SiH3SiH2 adsorbed on Si-terminated CoSi2(111) precovered with 2.7 Me-amd per nm², 1.49 nm² cell, Me-amd: N,N'-dimethylacetamidinate; r²SCAN+rVV10//rev-vdW-DF2 (remark: the same calculation in rev-vdW-DF2 missed its lab check on clean surfaces; the layer rearranges into a higher form than its reference, and a lower one may exist; the layer has a lower arrangement that the search missed); formation energy (against SiH4(g) and H2(g)): -0.50 eV
Ir(CH2CHCH2)2(ads) → Ir(CH2CHCH2)(ads) + CH2CHCH2(ads) on Ir(100); RPBE//rev-vdW-DF2 (remark: this method puts whole depositions too far uphill); reaction energy (each species adsorbed separately): -0.26 eV
a single Au adatom on monolayer MoS2 under 3% of biaxial tension; transition-state theory on r²SCAN+rVV10 (remark: this method missed its lab check on barriers; the prefactor is assumed, and may be tenfold off; only a scale, as the barrier is under 3 kT); rate per path of hopping in the easiest direction (25 °C): 5.8e+11 s⁻¹; rate per path of hopping in the easiest direction (100 °C): 1.2e+12 s⁻¹; rate per path of hopping in the easiest direction (250 °C): 2.8e+12 s⁻¹; rate per path of hopping in the easiest direction (400 °C): 4.9e+12 s⁻¹
aqueous reaction Si(NHSiH3)(OH)2-NHSiH3 + HF2⁻ (Si–N scission, SiN_x cluster model), 3 extra explicit H2O, [etchant] = 1 M, associative pathway; ωB97M-V/SMD//B3LYP-D4 (remark: this method missed its lab check; ωB97M-V's Si-N barriers are far below those from measured etch rates); zero-point part of the Gibbs energy barrier at 25 °C: 13.8 kJ/mol; thermal enthalpy part of the Gibbs energy barrier at 25 °C: -7.1 kJ/mol; entropic (-TΔS) part of the Gibbs energy barrier at 25 °C: 70.8 kJ/mol
low-cristobalite SiO2(101) (single-silanol coverage: 4.9 nm⁻²), band of the skeletal bend at CH bonded to two C and Hf (the lower in wavenumber of 2 such; 2 modes per cell) at the reacting site before the step O-Hf(C5H5)(OH)2* + H2O → O-Hf(OH)3* + CpH (earlier: HfCp(NMe2)3 binds at O-H and loses NMe2 as HNMe2, then H2O replaces the grafted group's NMe2 with OH, releasing HNMe2 (twice)), cell covering 1.6 square nanometres; DFT-PBEsol (remark: such values missed their lab check in r2SCAN+rVV10); harmonic wavenumber (intensity-weighted mean): 614 cm-1
am-Ta2O5 with a surface OH concentration of 4.7 per nm², surface Ta atom (bonded to 5 O, and to O of the adsorbate; 3.8 Å below the adsorbate-free surface's top heavy atom) beside intact adsorbed MeOH, θ = 0.79 nm⁻²; HSE06 ΔSCF on r²SCAN+rVV10 geometries (remark: its lab check passed, but had no case like this; one small patch, and a learned potential made the glass; the surface is metastable, as it has a lower form; less sure for a transition metal in a compound); core-level Ta 4f7/2 binding-energy shift (relative to the substrate's own line): -0.24 eV
gaseous RuF4, name: ruthenium tetrafluoride; binary-encounter-Bethe (BEB) theory on G0W0 levels//ωB97X-D3(BJ) (remark: not checked against measurements); electron-impact ionization rate coefficient (Maxwellian electrons, kT = 2 eV): 3.3e-17 m³/s; electron-impact ionization rate coefficient (Maxwellian electrons, kT = 3 eV): 5.2e-16 m³/s; electron-impact ionization rate coefficient (Maxwellian electrons, kT = 5 eV): 5.5e-15 m³/s; electron-impact ionization rate coefficient (Maxwellian electrons, kT = 10 eV): 4.1e-14 m³/s
crystalline GaAlAs2 (P-4m2) with 3.4×10²⁰ cm⁻³ of Mg impurities at 3.12% Al-site occupancy, non-SOC calculation, ordered alloy host at its undoped r2SCAN lattice constants, periodic neutral impurity array; DFT (r2SCAN) (remark: not checked against measurements); Fermi level below the valence band edge (undoped host with as many holes in rigid bands): 0.122 eV; density of states at the Fermi level (undoped host with as many holes in rigid bands): 4.7e+21 per eV per cm³
O interstitial near the Si(001) interface with HfO2, depth 0.6 Å into Si measured from interface 2, the lower Si(001) face facing HfO2, 2 Si bonding partners at charge +2, 2 Si at charge 0; hybrid DFT (HSE06) (remark: one site in one model); net spin moment (charge state +1): 1 μB; length of the O atom's shortest bond, to Si (charge state +1): 1.592 Å; intrinsic atomic orbital (IAO) charge of the O atom (charge state +1): -0.89 e; largest Hirshfeld spin of one atom, on Si (charge state +1): 0.49 μB
Ga2O3 (amorphous), O atom (bonded to 4 Ga; 2.97 Å from the defect) at interstitial H (charge -1; as H on metal; nearest metals Ga at 1.6 Å, Ga at 2.0 Å, Ga at 2.7 Å, Ga at 2.9 Å and Ga at 2.9 Å); DFT (r2SCAN) (remark: such values missed their lab check; a learned potential made the glass; usually not the lowest form at this charge); quadrupole coupling C_Q of ¹⁷O: 1.66 MHz; field-gradient asymmetry η: 0.87
bare (010) surface of NiSi (space group Pnma, b < a and b < c), surface Si atom (bonded to 4 Ni and Si, and to N of the adsorbate; 0.1 Å above the adsorbate-free surface's top heavy atom) beside intact adsorbed SiH3(NEt2), θ = 0.89 nm⁻²; r²SCAN+rVV10 (remark: the thin slab distorts; the surface is metastable, as it has a lower form); shortest bond length Si-Ni: 2.30 Å; longest bond length Si-Ni: 2.64 Å; bond length Si-Si: 2.47 Å; bond length Si-N (to the adsorbate): 1.96 Å
aqueous conversion of [Sc(SO4)(OH)(H2O)5] (pentagonal bipyramidal, singlet, ligand bound by 1 sulfuryl O) to [Sc(SO4)(OH)(H2O)4] (octahedral, singlet, ligand bound by 1 sulfuryl O), balanced by liquid water; ligand, in any protonation state: sulfate; PBE0-D3(BJ)/SMD//B3LYP-D4 with no outer waters (remark: not checked against measurements); standard Gibbs energy change at 25 °C: -22.5 kJ/mol
solute In at the Σ9 (111)/(-1-15) asymmetric grain boundary ([1-10] tilt axis) in fcc copper, most stable site, solute coverage of 1 atom per 1.00 nm²; DFT (r2SCAN); shortest In-Cu distance from the solute: 2.59 Å; Bader charge of the In solute: 0.41 e; Voronoi volume of the In solute: 13.9 Å³
bare Mo(110) surface, gain peak (mostly the C-H stretch of CH3 bonded to C) in the infrared difference spectrum (after less before, reacting groups only, field normal to the surface, 20 cm-1 line width) of the step Pt(MeCp)Me3 → Pt(MeCp)Me2* + Me*, cell covering 1.1 square nanometres; r²SCAN+rVV10 (remark: such values missed their lab check in r2SCAN+rVV10; other bonds also changed, which the equation doesn't show; the product may have lower forms); harmonic wavenumber: 3044 cm-1
ordered Hf0.5Zr0.5O2 in Pc, hafnium-site gold (AuHf), polar orthorhombic phase, Hf and Zr in alternate (001) planes, charge -2, spin 1/2, about C1 symmetry, nucleus: O with 1 Hf at 2.01 Å, 1 Zr at 2.10 Å and 1 Au at 2.16 Å, 2.16 Å from the atom with the most spin; hybrid DFT (HSE06); principal ¹⁷O hyperfine value (smallest in size): -52.2 MHz; principal ¹⁷O hyperfine value (middle in size): -52.8 MHz; principal ¹⁷O hyperfine value (largest in size): -109 MHz; core-polarization part of the isotropic ¹⁷O hyperfine coupling: 15.1 MHz
amorphous ternary oxide containing gallium and zinc in a mole ratio of 5 to 1, O atom (bonded to 2 Ga and 1 Zn at 1.85 to 2.00 Å) (the lower in coupling of 2 such), defect-free, melt-quenched sample 7; HSE06 on r²SCAN geometries (remark: such values missed their lab check; a learned potential made the glass); quadrupole coupling C_Q of ¹⁷O: 5.32 MHz
a bilayer of ZrSSe (Se-Zr-S from the bottom) on ZrSe2 in AbC AcB stacking, sites lettered from the bottom, anions in capitals, strained to a common lattice; rev-vdW-DF2 with spin-orbit coupling (remark: not checked against measurements; rough, as the gap is nearly or fully closed); valence band maximum relative to the vacuum above (at Γ): -5.397 eV; share of the valence band maximum on layer 1 from the bottom: 99 %; share of the valence band maximum on layer 2 from the bottom: 1 %; conduction band minimum relative to the vacuum above (at M): -5.298 eV; share of the conduction band minimum on layer 1 from the bottom: 0.00 %; share of the conduction band minimum on layer 2 from the bottom: 100 %
gaseous WBr5, name: tungsten pentabromide; G0W0@ωB97X-D3(BJ)//ωB97X-D3(BJ) (remark: not checked against measurements); binding energy of occupied level 1 (counted from the highest, with levels of like energy grouped): 8.4 eV; binding energy of occupied level 2 (counted from the highest, with levels of like energy grouped): 9.8 eV; binding energy of occupied level 3 (counted from the highest, with levels of like energy grouped): 10.1 eV; binding energy of occupied level 4 (counted from the highest, with levels of like energy grouped): 10.4 eV; binding energy of occupied level 5 (counted from the highest, with levels of like energy grouped): 10.6 eV; binding energy of occupied level 6 (counted from the highest, with levels of like energy grouped): 11.1 eV
aluminum nitride, aluminum-site manganese (MnAl), charge +1, spin 3/2, about Cs symmetry, nucleus: Mn with 4 N at 1.87 to 1.90 Å, part of the defect and with the most spin; hybrid DFT (HSE06); net spin on the atom (in its Voronoi cell): 3.057 electrons; net s spin on the atom (in its PAW sphere): 0.020 electrons; net p spin on the atom (in its PAW sphere): 0.024 electrons; net d spin on the atom (in its PAW sphere): 2.964 electrons
the gas-phase ligand exchange SiF4 + SiCl4 → SiClF3 + SiCl3F; r²SCAN-D4//ωB97X-D3(BJ) (remark: not checked against measurements); reaction enthalpy at 298 K: 1.3 kJ/mol
surface-bound CH2CHNCH2 on aluminum-terminated Ni2Al3(10-11); rev-vdW-DF2 (remark: this method missed its lab check on binding energies); harmonic free energy of adsorption at 10 Pa (200 °C): -1.78 eV; harmonic free energy of adsorption at 10 Pa (300 °C): -1.48 eV; harmonic free energy of adsorption at 10 Pa (400 °C): -1.19 eV
bare Ru(0001), etch step CHF3(g) → CHF2 (on 2 Ru) + F (on 1 Ru) (CHF3 breaking its C-F bond), 1.01 nm² cell; transition-state theory on rev-vdW-DF2//r²SCAN+rVV10 (remark: not checked against measurements; a lower path may exist; its electronic state is in doubt); log10 of the rate of crossing the barrier in s⁻¹ (from the gas at 1 Torr, per free site, 25 °C): -21.1; log10 of the rate of crossing the barrier in s⁻¹ (from the gas at 1 Torr, per free site, 250 °C): -10.7; log10 of the rate of crossing the barrier in s⁻¹ (from the gas at 1 Torr, per free site, 600 °C): -4.9; log10 of the rate constant of crossing the barrier in s⁻¹ (from the adsorbed state, 25 °C): -12.7
one Pb atom on free-standing monolayer 1H-MoS2 with three empty S columns about one ring; HSE06+rVV10 on r²SCAN+rVV10 geometries (remark: the same calculation in r2SCAN+rVV10 missed its lab check); binding energy (at its deepest site, against the free atom, positive if bound): 4.55 eV; energy relative to the free atom (at the transition state for passing through): -2.68 eV; energy relative to an adatom on the pristine sheet (at its deepest site): -3.45 eV; energy relative to an adatom on the pristine sheet (at the transition state for passing through): -1.58 eV
Si(100)-(2×1), with one NH2 and one H on each dimer, and every NH2 on the same side of the row, O atom (bonded to 2 Si of the surface) of reacted N2O (split into N2 (with no bond to the surface) and O (on Si)), coverage 0.85 per nm²; r²SCAN on r²SCAN+rVV10 geometries (remark: other products may be lower); Bader charge of O (ground state): -1.63 e; Bader charge of O (with the core hole, counting its charge): -0.96 e; adsorbate's gain of Bader electrons with the core hole (which overstates the charge transfer): 0.32
amorphous HfO2 capacitor with Ti3AlC(001) electrodes, Al atom (bonded to 1 F at 1.95 Å and 8 Ti at 2.72 to 3.19 Å; bonded to the added F; in the electrode's outer plane) at F on O's site (1.8 Å into the amorphous HfO2 from the electrode's outer plane) in a stack; PBEsol ΔSCF on r²SCAN geometries (remark: atoms' shifts narrowly missed their lab check; one small model of the interface; the stack's own moments are left out; the frozen core made Al's shifts 12% off in test molecules); core-level Al 2p binding-energy shift (relative to the same atom without the defect): 0.11 eV; initial-state part of the Al 2p shift (relative to the same atom without the defect): 0.26 eV; final-state (screening) part of the Al 2p shift (relative to the same atom without the defect): -0.15 eV
c-indium(III) oxide, oxygen-site chlorine (ClO), charge +1, C1 symmetry, atom: the defect's Cl, with 4 In and 4 O as neighbours; DFT (r2SCAN); single-atom (Einstein) wavenumber (stiffest axis, with all other atoms held): 377 cm-1; single-atom (Einstein) wavenumber (middle axis, with all other atoms held): 233 cm-1; single-atom (Einstein) wavenumber (softest axis, with all other atoms held): 217 cm-1
amorphous ternary oxide containing indium and gallium in a mole ratio of 2 to 1, O atom (bonded to 2 In and 1 Ga; 2.91 Å from the defect) at interstitial H (charge -1; as H on metal; nearest metals In at 1.8 Å, In at 2.0 Å, Ga at 2.4 Å, Ga at 3.3 Å and Ga at 3.6 Å); DFT (r2SCAN) (remark: not checked against measurements; a learned potential made the glass; usually not the lowest form at this charge; without the cell's charged background, about 0.2 eV higher per unit of positive charge; with the core hole its sign may differ); initial-state O 1s binding-energy shift (relative to its element's mean in the defect-free film): -0.59 eV; initial-state O 1s binding-energy shift (relative to the same atom without the defect): 0.12 eV
alpha-Al2O3 in R-3c, C on O's site next to C on O's site, charge 0, spin 1, about C1 symmetry, nucleus: Al with 5 O at 1.87 to 2.02 Å and 1 C at 1.97 Å, 2.78 Å from the atom with the most spin; r²SCAN on HSE06 geometries; quadrupole coupling eQVzz/h of ²⁷Al: -7.84 MHz; net spin on the atom (in its Voronoi cell): 0.065 electrons
cubic Y2O3 in Ia-3, Ge on Y's site, charge 0, spin 1/2, on the Y site with 6 O at a mean 2.28 Å, about C3 symmetry, nucleus: Y with 6 O at 2.27 to 2.32 Å, 5.45 Å from the atom with the most spin, mean of 3 alike; DD-PBE0 on HSE06 geometries (remark: this charge is never the stable one); net spin on the atom (in its Voronoi cell): 0.000 electrons
hydroxylated monoclinic HfO2(-111) surface bearing 2.3 terminal OH and 2.3 bridging OH per nm², reaction O-H* + O-SiCl3* → (O)2SiCl2* + HCl (later ligand exchange; following O-H* + SiCl4 → O-SiCl3* + HCl; the grafted Si is bonded to two O of the surface), calculated in a cell of 1.31 square nanometers; r²SCAN+rVV10 (remark: other bonds change too); zero-point correction to the reaction energy (to the separated products): -0.14 eV
2H-molybdenum ditelluride, molybdenum-site lanthanum (LaMo), at the chemical-potential limit giving the lowest formation energy, Δμ(La) = -4.19 eV, Δμ(Mo) = -0.2 eV (elemental references); r²SCAN+rVV10 with HSE06 band edges (remark: not checked against measurements); formation energy with Fermi level at valence band top (charge 0): 3.82 eV; formation energy with Fermi level at valence band top (charge -1): 4.33 eV; formation energy with Fermi level at valence band top (charge -2): 5.11 eV; formation energy with Fermi level at valence band top (charge -3): 6.15 eV; formation energy with Fermi level in mid gap: 3.73 eV
cubic zinc sulphide, vacancy-sodium pair (VS–NaZn), charge-state-specific ground-state geometry; hybrid DFT (HSE06) (remark: not checked against measurements); transition level above valence band (+1/-1): 2.07 eV; pressure coefficient of the transition level's height above the valence band (+1/-1): -105 meV/GPa; pressure coefficient of the transition level's depth below the conduction band (+1/-1): 168 meV/GPa